Relaxed structures from a DFT study of these cases:
- interstitial S in Al (Fm-3m)
- a neutral Al vacancy in Al (Fm-3m)
- S trapped at a vacancy in Al (Fm-3m)
- S migration by the interstitial mechanism in Al (Fm-3m)

They can include metastable forms, forms that only their symmetry keeps from distorting, and reference structures, such as a clean host or a free molecule. Many lattices were held, and may come from another functional. Learned potentials proposed many of the starting structures, and made any amorphous part.

A supercell (108 Al and 1 S atoms), relaxed in r2SCAN:
109
Lattice="0 0 11.9586 11.9586 0 0 0 11.9586 0" pbc="T T T"
Al 9.955 1.988 0
Al 7.984 3.991 -0.001
Al 3.992 7.984 -0.001
Al 1.989 9.954 -0.001
Al 4.263 1.717 1.72
Al 1.719 4.264 1.721
Al 9.955 -0.001 1.989
Al 7.982 1.99 1.99
Al 11.93 1.993 1.993
Al 6.01 3.987 1.993
Al 9.957 3.99 1.99
Al 3.988 6.01 1.993
Al 7.984 5.98 1.989
Al 11.862 6.077 1.99
Al 1.99 7.981 1.99
Al 5.981 7.984 1.989
Al 9.938 8 1.984
Al 8.001 9.938 1.984
Al 0 9.954 1.989
Al 3.99 9.957 1.99
Al 1.993 11.929 1.993
Al 6.078 11.861 1.99
S 2.99 2.989 2.988
Al 7.985 -0.001 3.992
Al 6.01 1.992 3.987
Al 9.957 1.99 3.99
Al 7.982 3.99 3.99
Al 11.929 3.987 3.988
Al 1.993 6.01 3.988
Al 9.954 5.981 3.992
Al 6.075 6.075 3.99
Al -0.001 7.984 3.992
Al 3.99 7.982 3.99
Al 8.001 8 3.996
Al 9.939 9.939 3.996
Al 1.991 9.956 3.99
Al 5.981 9.954 3.992
Al 3.988 11.928 3.988
Al 11.865 11.864 3.99
Al 1.72 1.72 4.264
Al 4.261 4.26 4.261
Al 3.988 1.992 6.01
Al 7.985 1.988 5.981
Al 1.993 3.987 6.01
Al 9.955 3.992 5.981
Al 8.002 6.005 6.005
Al 11.957 5.982 5.982
Al 1.989 7.984 5.981
Al 6.005 8.001 6.005
Al 9.967 7.972 5.99
Al 11.934 9.937 6.005
Al 3.992 9.954 5.981
Al 7.972 9.966 5.99
Al 9.938 11.933 6.005
Al 5.982 11.957 5.982
Al 11.862 1.99 6.077
Al 6.076 3.99 6.076
Al 3.99 6.076 6.076
Al 1.99 11.862 6.076
Al 3.992 -0.001 7.985
Al 1.99 1.99 7.981
Al 5.981 1.988 7.985
Al 9.938 1.984 8.001
Al -0.001 3.991 7.985
Al 3.99 3.99 7.982
Al 8.001 3.996 8.001
Al 1.989 5.981 7.985
Al 6.005 6.005 8.002
Al 9.967 5.989 7.972
Al 3.997 8 8.001
Al 7.983 7.982 7.983
Al 11.949 7.972 7.972
Al 1.984 9.938 8.001
Al 5.99 9.966 7.972
Al 9.956 9.956 7.983
Al 7.972 11.949 7.972
Al 11.934 11.933 8.002
Al 8.001 1.984 9.939
Al 9.939 3.996 9.939
Al 11.934 6.004 9.937
Al 1.984 8 9.938
Al 3.997 9.938 9.938
Al 6.005 11.934 9.937
Al 1.988 -0.001 9.955
Al 0 1.988 9.955
Al 3.99 1.99 9.957
Al 1.99 3.99 9.957
Al 5.981 3.992 9.955
Al 3.992 5.98 9.955
Al 7.972 5.989 9.967
Al 5.99 7.971 9.967
Al 9.956 7.982 9.956
Al 7.983 9.956 9.956
Al 11.95 9.967 9.967
Al 9.967 11.949 9.967
Al 1.993 1.993 11.93
Al 6.076 1.99 11.863
Al 3.988 3.987 11.929
Al 11.865 3.99 11.864
Al 9.937 6.004 11.934
Al 1.99 6.076 11.862
Al 7.972 7.971 11.949
Al 11.934 8.001 11.934
Al 6.005 9.937 11.934
Al 9.967 9.967 11.949
Al 3.991 11.863 11.862
Al 8.002 11.934 11.934
Al 5.983 5.982 11.957
Al 11.957 11.956 11.957

A supercell (107 Al and 1 S atoms), relaxed in r2SCAN:
108
Lattice="0 0 11.9586 11.9586 0 0 0 11.9586 0" pbc="T T T"
Al 7.983 0.003 0.004
Al 7.97 3.986 0.002
Al 9.967 5.977 -0.001
Al 0.005 7.984 0.003
Al 3.987 7.967 0.002
Al 7.981 7.98 0
Al 5.978 9.965 -0.001
Al 9.976 9.976 0.006
S 0.416 0.368 0.369
Al 3.971 1.978 1.979
Al 7.957 1.994 1.994
Al 11.911 2.048 2.047
Al 1.979 3.966 1.979
Al 5.983 3.982 1.998
Al 9.954 3.997 1.995
Al 0 5.97 1.989
Al 3.983 5.979 1.998
Al 7.959 5.984 1.995
Al 1.995 7.956 1.994
Al 5.984 7.96 1.996
Al 9.963 7.956 1.996
Al 11.945 9.935 2.011
Al 3.995 9.954 1.992
Al 7.958 9.961 1.997
Al 9.932 11.944 2.009
Al 5.972 11.956 1.99
Al 2.064 11.911 2.062
Al 7.97 0.001 3.986
Al 1.979 1.978 3.966
Al 5.983 1.998 3.983
Al 9.955 1.994 3.995
Al 0 4.003 4.003
Al 3.979 3.977 3.977
Al 7.967 3.996 3.997
Al 2 5.979 3.982
Al 5.978 5.976 3.994
Al 9.956 5.987 3.988
Al 0.003 7.968 3.987
Al 3.997 7.967 3.996
Al 7.964 7.961 3.997
Al 1.994 9.953 3.994
Al 5.989 9.953 3.988
Al 9.958 9.956 4.004
Al 4.01 11.956 4.009
Al 11.957 11.954 3.987
Al 0 1.988 5.97
Al 3.983 1.998 5.979
Al 7.96 1.994 5.983
Al 1.999 3.982 5.98
Al 5.978 3.993 5.977
Al 9.956 3.986 5.987
Al 3.995 5.976 5.977
Al 7.965 5.983 5.984
Al 11.956 5.984 5.984
Al 1.996 7.959 5.984
Al 5.986 7.962 5.984
Al 9.962 7.967 5.985
Al 0.001 9.966 5.977
Al 3.988 9.953 5.989
Al 7.966 9.961 5.984
Al 1.991 11.957 5.97
Al 5.987 11.955 5.987
Al 9.967 11.957 5.976
Al 0.004 0.003 7.984
Al 3.986 0.002 7.969
Al 7.982 0 7.98
Al 1.995 1.993 7.957
Al 5.985 1.995 7.96
Al 9.963 1.996 7.957
Al 0.003 3.986 7.968
Al 3.996 3.994 7.967
Al 7.964 3.996 7.962
Al 1.996 5.982 7.96
Al 5.986 5.983 7.963
Al 9.962 5.984 7.966
Al 0.002 7.979 7.98
Al 3.998 7.962 7.963
Al 7.965 7.964 7.965
Al 1.997 9.962 7.957
Al 5.986 9.96 7.966
Al 9.967 9.965 7.965
Al 11.944 2.011 9.934
Al 2.012 11.944 9.935
Al 9.976 0.005 9.977
Al 3.995 1.991 9.955
Al 7.958 1.996 9.961
Al 1.994 3.994 9.954
Al 5.989 3.987 9.954
Al 9.958 4.004 9.957
Al 0 5.977 9.966
Al 3.988 5.987 9.954
Al 7.966 5.983 9.961
Al 1.998 7.956 9.962
Al 5.985 7.966 9.961
Al 9.966 7.965 9.965
Al 0.006 9.973 9.974
Al 4.003 9.958 9.958
Al 7.968 9.966 9.966
Al 5.979 11.957 9.966
Al 9.934 2.009 11.946
Al 2.063 2.061 11.911
Al 2.012 9.932 11.944
Al 5.972 1.99 11.957
Al 4.009 4.008 11.956
Al 11.956 3.987 11.955
Al 1.991 5.97 11.957
Al 5.988 5.985 11.956
Al 3.996 11.954 11.955
